CuTl2PS2 (space group I-4m2), same cell size and shape as CuIn2PS2 by DFT-r2SCAN => average nearest-neighbour interatomic distance 2.413 Å, ⟨d⟩ from the Tl site to its 4 NNs 2.548 Å
CuZrGe (space group I4/mmm) by PBEsol+SOC => calculated bandgap 0.00 eV
Hf2Rh6C (space group Fm-3m) by DFT-r2SCAN => unit-cell edge length a 7.972 Å, ρ 12.93 g/cm³, average nearest-neighbour interatomic distance 2.200 Å
Hg2Zn3S2Te3 (space group R3m), shear strain of +3% between the [1-100] and [11-20] directions by Stillinger-Weber (force field) => strain-induced change in total energy 1.790 meV per atom, shear stress τ 0.719 GPa
zinc-blende ZnSe (space group F-43m) by DFT-HSE06 => calculated direct gap Eg,dir 2.437 eV; vs experiment: band gap = 2.7 eV (zincblende, 298 K)
SrZrV2O8 (space group P-3m1) by DFT-PBEsol => V/N 15.5 Å³/atom
RuNi7 (space group Fm-3m) by WC => total magnetic moment per atom 0.59 μ_B/atom
Fr2Rb6Te3Se (space group Fmm2) by DFT-PBEsol => calculated bandgap 1.55 eV
SrCu2Ga3 (space group P6/mmm), on the lattice of SrPd2Ga3 by DFT-PBEsol => ab-plane electron-phonon resistivity at room temperature 15.31 uOhm cm, e-ph resistivity at room temperature (I ∥ c) 11.96 uOhm cm, EPC constant λ 0.444, electronic MFP λe (T = 300 K) 9.550 nm
PbIn4P4Se (space group R3m) by PET-OMat-S (machine-learned potential) (remark: without LO-TO splitting) => highest Γ-point phonon frequency 293 1/cm
NaMg2AlS4 (space group I-42m), +2.4% (100) biaxial strain by DFT (LDA) => calculated direct gap Eg,dir 3.093 eV
Cs2AuCl (space group Cmcm) by PBEsol+D3(BJ) => calculated direct gap Eg,dir 0.643 eV
Hf3Se2 (space group I4/mmm) by HISS => density of states N(E) averaged over approximately EF ± 0.2 eV 0.242 states/eV per atom
WMoN (space group P2/m) by PET-OMAD-S (machine-learned potential) => V/N 11.7 Å³/atom
Zr2AuAl3 (space group R-3m) by r2SCAN+SOC => calculated bandgap 0.00 eV
cesium lead triiodide (space group Cmcm) by DFT-r2SCAN (remark: without LO-TO splitting) => highest Γ-point phonon frequency 106 1/cm